Ag2Cu2AlInGa2Se4Te4 (space group C2) (+2% biaxial strain in the (100) plane, other dimensions held) was studied in CHGNet 0.3.0 (machine-learned potential), where its energy relative to the unstrained cell equals 6.150 meV/atom and its mean in-plane stress, positive in tension equals 1.666 GPa.

Within vdW-DF2, NaLi3Au4Br8 (space group R-3m, No. 166) (-1.2% biaxial strain in the (0001) plane) is found to have an energy relative to the unstrained cell of 0.784 meV/atom and a mean in-plane stress, positive in tension of -0.366 GPa.

In3NP2 (space group P3m1, No. 156) (+1.6% biaxial strain in the (0001) plane) was studied in revTPSS, where its energy relative to the unstrained cell equals 3.620 meV/atom and its mean in-plane stress, positive in tension equals 2.031 GPa.

Within r2SCAN+rVV10, InGeTe3 (space group P-31m, No. 162) (+0.5% biaxial strain in the (0001) plane) is found to have an energy relative to the unstrained cell of 0.414 meV/atom and a mean in-plane stress, positive in tension of 0.468 GPa.

W3MoO12 (space group I4mm, No. 107) (-1% biaxial strain in the (110) plane) was studied in PET-MAD-S 1.6 (machine-learned potential), where its energy relative to the unstrained cell equals 1.767 meV/atom and its mean in-plane stress, positive in tension equals -2.019 GPa.

Within SevenNet-0 (machine-learned potential), corundum-type Mg4Ta2O9 (space group P-3c1) (+2% biaxial strain in the (11-20) plane) is found to have an energy relative to the unstrained cell of 6.980 meV/atom and a mean in-plane stress, positive in tension of 4.898 GPa.

GeSi2 (space group P-3m1, No. 164) (+2.4% biaxial strain in the (0001) plane) was studied in SevenNet-0 (machine-learned potential), where its energy relative to the unstrained cell equals 10.40 meV/atom and its mean in-plane stress, positive in tension equals 3.118 GPa.

Within LDA, Ba2MgS2Br2 (space group I4/mmm, No. 139) (+3.6% biaxial strain in the (001) plane, other dimensions held) is found to have an energy relative to the unstrained cell of 21.77 meV/atom and a mean in-plane stress, positive in tension of 3.333 GPa.

Within Buckingham (force field), anatase TiO2 (space group I41/amd) (+2% biaxial strain in the (001) plane, other dimensions held) is found to have an energy relative to the unstrained cell of 13.77 meV/atom and a mean in-plane stress, positive in tension of 9.145 GPa.

Within PET-OMat-S (machine-learned potential), ZnTe (space group P63mc, No. 186) (-1% biaxial strain in the (0001) plane) is found to have an energy relative to the unstrained cell of 1.730 meV/atom and a mean in-plane stress, positive in tension of -0.967 GPa.

Within r2SCAN, chalcopyrite CuInTe2 (-2% biaxial strain in the (001) plane) is found to have an energy relative to the unstrained cell of 4.958 meV/atom and a mean in-plane stress, positive in tension of -1.299 GPa.

RuPd3Ge2Si2 (space group P4mm, No. 99) (+1.5% biaxial strain in the (001) plane) was studied in MACE-MPA-0 (machine-learned potential), where its energy relative to the unstrained cell equals 3.668 meV/atom and its mean in-plane stress, positive in tension equals 2.606 GPa.

Ca3GeO (space group Imma) (+1% uniaxial strain along [100]) was studied in PET-OMat-S+D3(BJ) (machine-learned potential), where its energy relative to the unstrained cell equals 0.767 meV/atom and its uniaxial stress, positive in tension equals 1.190 GPa.

Sc2Cu2Al2InSn (space group Cmmm) (+2.25% biaxial strain in the (100) plane, other dimensions held) was studied in PET-MAD-S 1.6 (machine-learned potential), where its energy relative to the unstrained cell equals 10.21 meV/atom and its mean in-plane stress, positive in tension equals 3.875 GPa.

Within PBEsol, a sheet of Ge2S3Te (+1.6% biaxial strain in its plane) (remark: doubtful) is found to have an energy relative to the unstrained cell of 5.168 meV/atom.

Within MACE-MPA-0+D3(BJ) (machine-learned potential), As2S3 (space group P-1, No. 2) (+2% biaxial strain in the (001) plane) is found to have an energy relative to the unstrained cell of 2.923 meV/atom and a mean in-plane stress, positive in tension of 0.944 GPa.